DFT results

r²SCAN run on ZnKCsO2 [I4mm, no. 107] finished: volume per atom = 23.9 Å³ per atom
MACE-MPA-0 (machine-learned potential) run on BiRbOTe [R3m, no. 160] finished: volume per atom = 27.6 Å³ per atom
r2SCAN+D3(BJ)-ATM run on Al4InP2Sb3 [R3m, no. 160] finished: volume per atom = 26.4 Å³ per atom
r²SCAN run on AgCuZrMg [F-43m, no. 216] finished: volume per atom = 17.5 Å³ per atom
SevenNet-l3i5+D3(BJ) (machine-learned potential) run on Ta2Se5 [C2/c, no. 15] finished: volume per atom = 22.9 Å³ per atom
r2SCAN+rVV10 run on Al7NP6 [I-4m2, no. 119] finished: volume per atom = 18.6 Å³ per atom
HSE run on ScLi2BS4 [I-4, no. 82] finished: volume per atom = 18.9 Å³ per atom
GGA-PBEsol run on PdCuAu6Sc4 [I4mm, no. 107] finished: volume per atom = 17.3 Å³ per atom
SCAN+rVV10 run on LiS8 [C2, no. 5] finished: volume per atom = 21.0 Å³ per atom
SevenNet-0 (machine-learned potential) run on Ca2NI [P63/mmc, no. 194], at 0.5 GPa finished: volume per atom = 23.1 Å³ per atom
r2SCAN+SOC run on ScSbSe [P4/nmm, no. 129] finished: volume per atom = 24.4 Å³ per atom
GGA-PBEsol run on Pb2Zn3Se4Te [R3m] finished: volume per atom = 28.2 Å³ per atom